First-principles data

| compound | case | method | remark | energy of the molecule beside the bond before it reacts (relative to the free gas and the empty glass) [eV] |
|---|---|---|---|---|
| hydrogenated amorphous silicon carbonitride (SiCN:H) with 39% H (modelled as Si36N22C28H54) | reaction Si-N + H2S → Si-SH + H-N of one molecule with one Si-N bond, at one 1.73 Å bond picked as typical, with the attacked Si bonded to 2 N and 2 C, and the leaving N to 1 H and 2 Si at angles of 121° and 123° to the bond | r2SCAN+rVV10 | not checked against measurements; the glass is a bond-switching model | -0.33 |